Calculated properties

According to HSE06, V_Hf^{×} (site 4 of 6) in Hf6NbC4N3 (Cm, No. 8) (42-atom simulation cell, with respect to the elemental phases) (remark: doubtful: it includes the strain energy of another functional's geometry) has a ΔE_f of 9.2 eV.
According to HSE06, B_Pd^{×} (13-fold site) in CaYPd8B2 (P-31m, No. 162) (36-atom simulation cell, with respect to the elemental phases) (remark: doubtful: it includes the strain energy of another functional's geometry) has a ΔE_f of 2.0 eV.
According to r2SCAN, H_i^{×} in Zr3Mo3N4 (R32, No. 155) (40-atom simulation cell, with respect to the elemental phases) has a ΔE_f of 0.1 eV.
According to r2SCAN, V_Ru^{×} in RuIr6Ga (P4/mmm, No. 123) (32-atom simulation cell, with respect to the elemental phases) has a ΔE_f of 2.7 eV.
According to PBEsol, V_Zn^{×} (site 1 of 6) in CdZn6Te7 (R3m, No. 160) (42-atom simulation cell, with respect to the elemental phases) has a ΔE_f of 2.1 eV.
According to PET-OMat-S (machine-learned potential), a neutral Hf-on-Nb antisite in TiHf2NbC4 (R3m) (32-atom cell, from the pure elements) has a ΔE_f of -0.8 eV.
At the PET-OMAD-S (machine-learned potential) level, V_Zn^{×} (next to 12 Zn) in Zn7Al (Fm-3m, No. 225) (32-atom host supercell, Al-rich regime) shows a ΔE_f of 0.4 eV.
At the LDA level, a neutral Ni-on-Sn antisite (site 2 of 2) in Ni3Ag3Sn2 (Pmm2) (32-atom cell, from the pure elements) (remark: doubtful: it includes the strain energy of another functional's geometry) shows a ΔE_f of 1.6 eV.